First-principles data

According to DFT (PBEsol), the band of the O-H stretch of weakly hydrogen-bonded OH bonded to Si (the higher in wavenumber of 2 such; 2 modes per cell) at the reacting site before the step O-H* + HfCp2Me2 → O-Hf(C5H5)2Me* + CH4 on hydroxylated (101) face of α-cristobalite SiO2 with 4.9 OH nm⁻² present as single silanols (supercell cross-section 1.6 nm²) has a mean bond distance of the stretching bonds of 0.979 angstrom.